{"formula": "Ag₂ZnCl₄", "sg": "I4̄", "case": "neutral Ag-on-Zn antisite defect, 35-atom cell, from the pure elements", "xc": "HSE06", "remark": "doubtful: it includes the strain energy of another functional's geometry", "E_f [eV]": 3.73}
{"formula": "Ga₂B₄As₃Sb₃", "sg": "P3m1", "case": "neutral Sb vacancy (site 3 of 3), 36-atom cell, from the pure elements", "xc": "SevenNet-0 (machine-learned potential)", "E_f [eV]": 1.29}
{"formula": "La₆Ge₃I₅", "sg": "P1̄", "case": "neutral I vacancy (site 1 of 3), 28-atom cell, from the pure elements", "xc": "PBEsol", "E_f [eV]": 3.57}
{"formula": "Sr₂Pt₃AuSi₄", "sg": "P4̄m2", "case": "neutral Pt-on-Au antisite defect, 40-atom cell, from the pure elements", "xc": "r2SCAN", "E_f [eV]": -1.19}
{"formula": "PbCd₅S₂Se₄", "sg": "Cm", "case": "neutral Se vacancy (site 2 of 4), 36-atom cell, from the pure elements", "xc": "r2SCAN", "E_f [eV]": 3.22}
{"formula": "Cs₂Cd₂AsBi", "sg": "P4mm", "case": "neutral Cs self-interstitial, 24-atom cell, from the pure elements", "xc": "r2SCAN+SOC", "remark": "doubtful: it includes the strain energy of another functional's geometry", "E_f [eV]": 1.91}
{"formula": "Zr₂TiSn₂Se₁₀", "sg": "C2/m", "case": "neutral Se vacancy (next to 1 Ti and 2 Zr), 30-atom cell, from the pure elements", "xc": "MACE-MPA-0+D3(BJ) (machine-learned potential)", "E_f [eV]": 2.19}
{"formula": "HfZrTaSe6", "case": "neutral Hf vacancy in a sheet, 36-atom cell, from the pure elements", "xc": "HSE06", "remark": "doubtful: it includes the strain energy of another functional's geometry", "E_f [eV]": 3.88}
{"formula": "YTlSeTe", "sg": "P6̄m2", "case": "neutral Se self-interstitial, 32-atom cell, from the pure elements", "xc": "r2SCAN+SOC", "remark": "doubtful: it includes the strain energy of another functional's geometry", "E_f [eV]": 0.33}
{"formula": "Hf₃VC₄", "sg": "Pm3̄m", "case": "neutral vanadium vacancy, 32-atom cell, from the pure elements", "xc": "r2SCAN+SOC", "remark": "doubtful: it includes the strain energy of another functional's geometry", "E_f [eV]": 5.15}
{"formula": "Ti₄SnTe₈", "sg": "R3̄m", "case": "neutral C interstitial, 26-atom cell, from the pure elements", "xc": "r2SCAN", "E_f [eV]": 1.03}
{"formula": "Mg₁₂PtIn₃", "sg": "P4/mmm", "case": "neutral In vacancy (site 1 of 2), 32-atom cell, from the pure elements", "xc": "PET-MAD-S 1.6 (machine-learned potential)", "E_f [eV]": 1.49}
{"formula": "RhZnSb", "sg": "F4̄3m", "case": "neutral Zn vacancy, 24-atom cell, from the pure elements", "xc": "HSE06", "remark": "doubtful: it includes the strain energy of another functional's geometry", "E_f [eV]": 1.25}
{"formula": "HgZn2SeTe2", "sg": "P1", "case": "neutral Hg interstitial, 24-atom cell, from the pure elements", "xc": "r2SCAN", "E_f [eV]": 1.95}
{"formula": "MgSc₂InN", "sg": "P4/mmm", "case": "neutral H interstitial, 30-atom cell, from the pure elements", "xc": "LDA", "remark": "doubtful: it includes the strain energy of another functional's geometry", "E_f [eV]": -0.26}
{"formula": "SrCa4S5", "sg": "C2/m", "case": "neutral Li interstitial, 30-atom cell, from the pure elements", "xc": "HSE06", "remark": "doubtful: it includes the strain energy of another functional's geometry", "E_f [eV]": 1.34}
{"formula": "Mg₅RhAg", "sg": "P4/mmm", "case": "neutral Mg vacancy (11-fold site), 28-atom cell, from the pure elements", "xc": "MACE-MPA-0 (machine-learned potential)", "E_f [eV]": 0.61}
{"formula": "ordered PtSe₁.₅Te₀.₅", "sg": "P1", "case": "neutral Pt vacancy (next to 3 Se and 3 Te), 36-atom cell, from the pure elements", "xc": "HSE06+D3(BJ)", "remark": "doubtful: it includes the strain energy of another functional's geometry", "E_f [eV]": 3.23}
{"formula": "Ca₂PtPd₃Si₄", "sg": "P4̄m2", "case": "neutral Pt-on-Pd antisite defect (5-fold site), 40-atom cell, from the pure elements", "xc": "r2SCAN+SOC", "remark": "doubtful: it includes the strain energy of another functional's geometry", "E_f [eV]": -0.75}
{"formula": "Fe₅Ga₃", "sg": "Cmmm", "case": "neutral Fe vacancy (site 1 of 3), 32-atom cell, Fe-rich", "xc": "PET-OMat-S (machine-learned potential)", "E_f [eV]": 1.19}
{"formula": "MgMoPt₆", "sg": "P4/mmm", "case": "neutral Pt vacancy (next to 4 Mo and 8 Pt), 32-atom cell, from the pure elements", "xc": "HSE06", "remark": "doubtful: it includes the strain energy of another functional's geometry", "E_f [eV]": 1.87}
{"formula": "Sc₆As₂Te₃Se", "sg": "C2/m", "case": "neutral Se-on-As antisite defect, 36-atom cell, from the pure elements", "xc": "r2SCAN", "E_f [eV]": -0.18}
{"formula": "Ba₂ZrTiO₆", "sg": "Fm3̄m", "case": "neutral Cu interstitial, 30-atom cell, from the pure elements", "xc": "SevenNet-l3i5+D3(BJ) (machine-learned potential)", "E_f [eV]": 4.45}
{"formula": "CaZnO₂", "sg": "Pnma", "case": "neutral O vacancy (5-fold site), 32-atom cell, from the pure elements", "xc": "PBEsol", "E_f [eV]": 4.16}